DFT (r2SCAN) predicts that a regular C-C bond with added 2 F near the interface of SiO2 on the polar faces of 4H-SiC (model 4) (d = 1.1 Å into 4H-SiC, interface 1: SiO2/Si-face 4H-SiC(0001)) (remark: one site in one model; one charge is only metastable; the passivant doesn't stay bonded at the defect; the defect moves or rebonds away from this site; the same calculation in HSE06 missed its lab check) has an E(+2/+1) − EV in terms of the 4H-SiC valence band edge of -0.45 eV and an E(+1/0) − EV in terms of the 4H-SiC valence band edge of -0.07 eV.